Computed values

## gas-phase reaction GaCl3(NMe3) → GaCl3 + NMe3
ωB97M(2)//PBE0-D3(BJ) results
remark: this method missed its lab check
BDE at 298 K: 166.1 kJ mol⁻¹

## gas-phase reaction GeH3Me → GeH2Me + H
CCSD(T)//PBE0-D3(BJ) results
BDE at 298 K: 358.3 kJ mol⁻¹

## gas-phase reaction ReCp(CO)2(PEt3) → ReCp(CO)2 + PEt3
PBE0-D3(BJ) results
remark: not checked against measurements
BDE at 298 K: 311.3 kJ mol⁻¹
ΔS_rxn at 298 K and 1 bar: 202 J/(mol K)

## gas-phase reaction AsMe2(SiMe3) → AsMe2 + SiMe3
ωB97M(2)//PBE0-D3(BJ) results
BDE at 298 K: 282.6 kJ mol⁻¹